Computed values

According to r2SCAN on r2SCAN+rVV10 geometries, a surface Ti atom (bonded to 6 Si, and to O and N of the adsorbate; 0.1 Å above the adsorbate-free surface's top heavy atom) beside intact adsorbed NO on bare C54-TiSi2(001) (coverage 0.64 per nm²) (remark: the thin slab distorts; the surface is metastable, as it has a lower form; at best metastable, as a reacted form is lower) has a Bader charge on Ti in the ground state of 1.46 e and a Bader charge on Ti in the core-hole state, including the charge of the hole of 1.05 e.
According to r2SCAN on r2SCAN+rVV10 geometries, a surface Ti atom (bonded to 5 N, and to N of the adsorbate; level with the adsorbate-free surface's top heavy atom; one of 3 alike) beside intact adsorbed Ta(NMe2)5 on bare TiN(100) (coverage 0.86 per nm²) has a Bader charge on Ti in the ground state of 1.85 e, a Bader charge on Ti in the core-hole state, including the charge of the hole of 1.48 e and an initial-state ΔBE(Ti 2p3/2) range across like atoms (max − min) of 0.19 eV.